Task: estimate the rev-vdW-DF2 result for NO adsorbed on Rh(100) (1.16 nm² cell) (remark: at best metastable in rev-vdW-DF2; a forced packing, past saturation).
Answer: average chemisorption or physisorption energy per adsorbate at 15.5 per nm², negative if bound -1.86 eV